An F atom (in C2F3O2; bonded to C; one of 3 alike) of the adsorbed product of the step OH* + CF3COOH → O2CCF3* + H2O on OH-terminated m-ZrO2(-111) (4.5 bridging OH nm⁻²) (θ = 0.75 nm⁻²) was studied in HSE06 ΔSCF on r2SCAN+rVV10 geometries (remark: its lab check passed, but had no case like this; the product may have lower forms), where its F 1s core ionization energy (relative to the vacuum level of the surface with no adsorbate, calibrated using one experimental peak) equals 693.17 eV.